DFT results

| Formula | Space group | Case | Method | Remark | Result |
|---|---|---|---|---|---|
| KRbCl2 | No. 123 | ε_[100] = +1%, uniaxial | HSE | - | theoretical smallest direct gap 6.174 eV |
| Y3Sc4N7 | R-3m | R-3m order with 43% unlike pairs | GGA-PBE | doubtful: it includes the strain energy of another functional's geometry | energy relative to the R3m order -1.334 meV/atom |